First-principles data

| Crystal | Symmetry | Functional | Result |
|---|---|---|---|
| Ba2MgAl3Sn4 | P-4m2 | r2SCAN | calculated bandgap energy 0.00 eV |
| BaBi4O6Cl2 | I4/mmm | r2SCAN+rVV10 | absorptive part of the interband relative permittivity at 0.5 eV 0.01; absorptive part of the interband relative permittivity at 0.75 eV 0.62; absorptive part of the interband relative permittivity at 1 eV 1.1; absorptive part of the interband relative permittivity at 1.25 eV 1.1; absorptive part of the interband relative permittivity at 1.5 eV 0.94; absorptive part of the interband relative permittivity at 2 eV 1.2 |